Within GGA-PBEsol, Ga4B4As6BiSb (Pm, monoclinic) is found to have a ΔHf of 0.10 eV per atom.